{"formula": "Si2N2O", "sg": "Cmc21", "case": "Al on Si's site next to N on O's site, in its lowest form at each charge", "xc": "DD-r2SCAN", "remark": "the pair may not be bound; not checked against measurements", "relaxation volume (charge -1, Fermi level at the valence band top) [Å³]": 11.2, "relaxation volume (charge -1, Fermi level at the conduction band bottom) [Å³]": 1.1}